First-principles data

According to harmonic transition-state theory on rev-vdW-DF2, the reaction SiH2Cl2* → SiHCl2* + H* on Si-terminated NbSi2(10-12) precovered with 3.9 N(CH3)2 per nm² (1.53 nm² cell) (remark: this method missed its lab check on clean surfaces' barriers; the surface itself rearranges; the layer rearranges into a higher form than its reference, and a lower one may exist; getting through the layer probably has a higher barrier) has a log10 k$_b$ (s⁻¹ per site, unit coverages) at 300 °C of 10.7 and a log10 of the reactive sticking coefficient at 300 °C, neglecting site blocking by the layer of -2.2. At the harmonic transition-state theory on rev-vdW-DF2 level, the elementary step NH$_3$(ads) + F(ads) → NH$_2$(ads) + HF(ads) on the Si-terminated (110) surface of Mo$_5$Si$_3$ (remark: this method missed its lab check on barriers) shows a log10 k$_b$ (s⁻¹ per site, unit coverages) at 300 °C of 7.2. At the harmonic transition-state theory on rev-vdW-DF2 level, the reaction Al(EtCp)Cl2* → AlCl2* + (EtCp)* on Al-terminated NiAl(100) (remark: this method missed its lab check on barriers) shows a log10 k$_b$ (s⁻¹ per site, unit coverages) at 300 °C of 8.1 and a log10 of the reactive sticking probability at 300 °C of 0.0. According to harmonic transition-state theory on optB88-vdW//rev-vdW-DF2, the reaction Pt(CH3)3(Cp)* → Pt(CH3)2(Cp)* + CH3* on Pt(111) (remark: the same calculation in rev-vdW-DF2 missed its lab check on barriers; an adsorbate's ring lies on the surface, and has nearly left its metal) has a log10 k$_b$ (s⁻¹ per site, unit coverages) at 300 °C of -15.6. At the harmonic transition-state theory on RPBE//rev-vdW-DF2 level, CH$_4$(ads) → CH$_3$(ads) + H(ads) on Ru(10$\bar{1}$5) with a preadsorbed CH$_3$ density of 7.4 nm⁻² (A = 1.35 nm²) shows a log10 k$_b$ (s⁻¹ per site, unit coverages) at 300 °C of 10.7 and a log10 of the reactive sticking coefficient at 300 °C, neglecting site blocking by the layer of -16.0. At the harmonic transition-state theory on optB88-vdW//rev-vdW-DF2 level, the reaction SiH2I2* → SiHI2* + H* on Si-terminated IrSi(011) (axes b < a < c) precovered with 19.1 Ir per nm² (1.57 nm² cell) (remark: the same calculation in rev-vdW-DF2 missed its lab check on clean surfaces' barriers; the surface itself rearranges; an adsorbed state may be short-lived; the saddle has no imaginary mode on a rigid slab) shows a log10 k$_b$ (s⁻¹ per site, unit coverages) at 300 °C of -6.0. At the harmonic transition-state theory on rev-vdW-DF2 level, the SiH$_2$I$_2$* → SiH$_2$I* + I* step on Si-terminated CoSi$_2$(111) at a CH$_2$CHCH$_2$ precoverage of 6.3 nm⁻² (A = 1.12 nm²) (remark: this method missed its lab check on clean surfaces' barriers; the surface itself rearranges; the layer rearranges into a higher form than its reference, and a lower one may exist; the search may have missed a lower arrangement of the layer; a lower path may have been missed; no saddle, and the path may rise further) shows a log10 k$_b$ (s⁻¹ per site, unit coverages) at 300 °C of 9.2. According to harmonic transition-state theory on rev-vdW-DF2, the reaction Zn(C2H5)2* + WCl5* → Zn(C2H5)2Cl* + WCl4* on W(110) (remark: this method missed its lab check on barriers; a bond is so stretched that an adsorbate may be little more than its pieces; only an estimate, as no saddle converged) has a log10 k$_b$ (s⁻¹ per site, unit coverages) at 300 °C of 13.1. According to harmonic transition-state theory on rev-vdW-DF2, the surface reaction SiH$_3$Cl(ads) → SiH$_2$Cl(ads) + H(ads) on Ni/Si-terminated NiSi(111) initially covered with PF$_3$ at 2.6 per nm² (A = 1.16 nm²) (remark: this method missed its lab check on clean surfaces' barriers) has a log10 k$_b$ (s⁻¹ per site, unit coverages) at 300 °C of -2.9 and a log10 of the reactive sticking coefficient at 300 °C, neglecting site blocking by the layer of -4.7. At the harmonic transition-state theory on rev-vdW-DF2 level, the reaction Si3H8* → SiH3SiH2SiH2* + H* on Si/Ti-terminated Ti5Si3(0001) (remark: this method missed its lab check on barriers; the program warned about an electronic state; an adsorbate has partly split; it probably has a faster way to split) shows a log10 k$_b$ (s⁻¹ per site, unit coverages) at 300 °C of -5.5. At the harmonic transition-state theory on RPBE//rev-vdW-DF2 level, the SiH$_2$Cl$_2$* → SiH$_2$Cl* + Cl* elementary reaction on Si-terminated PtSi ((011) facet, axes b < a < c) with an F precoverage of 5.1 per nm² (A = 1.58 nm²) (remark: the surface itself rearranges; the layer rearranges into a higher form than its reference, and a lower one may exist) shows a log10 k$_b$ (s⁻¹ per site, unit coverages) at 300 °C of 1.5. At the harmonic transition-state theory on optB88-vdW//rev-vdW-DF2 level, the reaction Cu(hfac)2* → Cu(hfac)* + hfac* on Al/Cu-terminated θ-CuAl2(101) (hfac: hexafluoroacetylacetonate) (remark: the same calculation in rev-vdW-DF2 missed its lab check on barriers; the surface itself rearranges; the program warned about an electronic state; it probably has a faster way to split; no saddle was found on the path; further bonds break past the saddle) shows a log10 k$_b$ (s⁻¹ per site, unit coverages) at 300 °C of 2.0. At the harmonic transition-state theory on RPBE//rev-vdW-DF2 level, the dissociation of adsorbed Si$_3$H$_8$ into adsorbed SiH$_3$SiHSiH$_3$ and H on Co/Si-terminated CoSi(100) with 8.5 preadsorbed Cl atoms per nm² (A = 1.17 nm²) (remark: the surface itself rearranges; the layer rearranges into a higher form than its reference, and a lower one may exist; the barrier may be too low, as DFT didn't follow the whole path) shows a log10 k$_b$ (s⁻¹ per site, unit coverages) at 300 °C of 7.8 and a log10 of the reactive sticking coefficient at 300 °C, neglecting site blocking by the layer of -31.3. According to harmonic transition-state theory on optB88-vdW//rev-vdW-DF2, the reaction SiH4* → SiH3* + H* on Mo(110) precovered with 2.7 N(CH3)2 per nm² (1.12 nm² cell) (remark: the same calculation in rev-vdW-DF2 missed its lab check on clean surfaces' barriers) has a log10 k$_b$ (s⁻¹ per site, unit coverages) at 300 °C of 8.6 and a log10 of the reactive sticking coefficient at 300 °C, neglecting site blocking by the layer of 0.0. At the harmonic transition-state theory on RPBE//rev-vdW-DF2 level, the ligand dissociation step Rh(acac)(CO)$_2$(ad) → acac(ad) + Rh(CO)$_2$(ad) on the (111) facet of Rh (acac: acetylacetonate) (remark: a ligand is bound by another atom than usual; the barrier may be too low, as DFT didn't follow the whole path; DFT didn't follow the whole path) shows a log10 k$_b$ (s⁻¹ per site, unit coverages) at 300 °C of 9.7. At the harmonic transition-state theory on RPBE//rev-vdW-DF2 level, the reaction AlI* → Al* + I* on Al/Co-terminated CoAl(110) precovered with 5.5 P per nm² (A = 0.91 nm²) shows a log10 k$_b$ (s⁻¹ per site, unit coverages) at 300 °C of 11.1 and a log10 of the reactive sticking probability at 300 °C of 0.0. According to harmonic transition-state theory on rev-vdW-DF2, the reaction Ir(EtCp)(cod)* → Ir(cyclo[CH2CH2CHCHCH2CHCHCH])(EtCp)* + H* on Ir(100) (cod: 1,5-cyclooctadiene) (remark: this method missed its lab check on barriers; an adsorbate's ring lies on the surface, and has nearly left its metal) has a log10 k$_b$ (s⁻¹ per site, unit coverages) at 300 °C of -18.4. According to harmonic transition-state theory on rev-vdW-DF2, the reaction H2* + O* → OH* + H* on Si-terminated Mo3Si(110) precovered with 14.8 O per nm² (1.35 nm² cell) (remark: this method missed its lab check on clean surfaces' barriers; the surface itself rearranges; the layer rearranges into a higher form than its reference, and a lower one may exist; the layer has a lower arrangement that the search missed; may be too fast, as any rise to the separated fragments isn't counted) has a log10 k$_b$ (s⁻¹ per site, unit coverages) at 300 °C of -10.4. At the harmonic transition-state theory on rev-vdW-DF2 level, the reaction NiCp2* → Ni(cyclo[CCHCHCHCH])(Cp)* + H* on Ni-terminated δ-Ni2Si(100) (axes b < a < c) (remark: this method missed its lab check on barriers; an adsorbate's ring lies on the surface, and has nearly left its metal) shows a log10 k$_b$ (s⁻¹ per site, unit coverages) at 300 °C of -15.5. At the harmonic transition-state theory on RPBE//rev-vdW-DF2 level, the bond-breaking step that turns adsorbed RuH(PF$_3$) into adsorbed Ru(PF$_3$) plus hydrogen adatom on Al/Ru-terminated RuAl(110) (remark: the barrier may be far too high, as the path may not begin at the reactant's lowest pose) shows a log10 k$_b$ (s⁻¹ per site, unit coverages) at 300 °C of 10.9. At the harmonic transition-state theory on RPBE//rev-vdW-DF2 level, the decomposition of surface-bound CH$_2$CO to surface-bound CHCO and hydrogen adatom on Cu(111) shows a log10 k$_b$ (s⁻¹ per site, unit coverages) at 300 °C of 4.8 and a log10 of the reactive sticking probability at 300 °C of -12.9. At the harmonic transition-state theory on RPBE//rev-vdW-DF2 level, the reaction Si2H6* + F* → SiH3SiH2* + HF* on Ru/Si-terminated CsCl-type RuSi(110) precovered with 12.3 F per nm² (A = 0.97 nm²) (remark: the surface itself rearranges; the layer rearranges into a lower form than its reference; a pose with a barely broken bond is lower; an adsorbate has partly split; an adsorbed state may be short-lived; the layer has a lower arrangement that the search missed; may include a further rebuilding of the surface; only an estimate, as no saddle converged) shows a log10 k$_b$ (s⁻¹ per site, unit coverages) at 300 °C of 5.7. According to harmonic transition-state theory on r2SCAN+rVV10//rev-vdW-DF2, the reaction Sc(cyclo[C(CH2)CHCHCHCH])(MeCp)2* → Sc(MeCp)2* + cyclo[C(CH2)CHCHCHCH]* on Sc/Si-terminated ScSi(010) (axes c < a < b) (remark: the same calculation in rev-vdW-DF2 missed its lab check on barriers) has a log10 k$_b$ (s⁻¹ per site, unit coverages) at 300 °C of 5.3. At the harmonic transition-state theory on r2SCAN+rVV10//rev-vdW-DF2 level, NH$_3$* + O* → NH$_2$* + OH* on Al/Cu-terminated η2-CuAl(001) (b < c < a setting) (remark: the same calculation in rev-vdW-DF2 missed its lab check on barriers) shows a log10 k$_b$ (s⁻¹ per site, unit coverages) at 300 °C of 11.0. At the harmonic transition-state theory on RPBE//rev-vdW-DF2 level, the reaction H$_2$* → 2 H* on Si-terminated tetragonal WSi$_2$(112) precovered with 9.6 Cl per nm² (A = 1.24 nm²) (remark: the surface itself rearranges; the layer rearranges into a lower form than its reference; the barrier may be far too high, as the path may not begin at the reactant's lowest pose; the saddle has no imaginary mode on a rigid slab; counts from the reactant's rearranged layer; the search may have missed a lower arrangement of the layer; may include a further rebuilding of the surface; DFT didn't follow the whole path) shows a log10 k$_b$ (s⁻¹ per site, unit coverages) at 300 °C of 6.0. According to harmonic transition-state theory on r2SCAN+rVV10//rev-vdW-DF2, Si$_2$H$_6$* dissociation to SiH$_3$SiH$_2$* and H* on C$_6$H$_6$-precovered (1.7 nm⁻²), Si-terminated C54-TiSi$_2$(111) (A = 1.82 nm²) (remark: the same calculation in rev-vdW-DF2 missed its lab check on clean surfaces' barriers) has a log10 k$_b$ (s⁻¹ per site, unit coverages) at 300 °C of 9.6 and a log10 of the reactive sticking coefficient at 300 °C, neglecting site blocking by the layer of 0.0.